First-principles data

| Formula | Symmetry | Case | Method | Remark | Substitution energy E_sub [eV] |
|---|---|---|---|---|---|
| MnAu4Al2 | I4/mmm | Cu substituting for Mn, 1 in every 4 substituted | HSE | doubtful: it includes the strain energy of another functional's geometry | 0.39 |